PBE predicts that a neutral vacancy on the B sublattice (V_B) (next to 5 B and 1 P) in boron subphosphide (B6P) in R-3m, #166 (28-atom simulation cell) (remark: doubtful) has a total spin magnetic moment of the cell of 0.364 μB and a largest local spin magnetic moment μ_spin of 0.044 μB.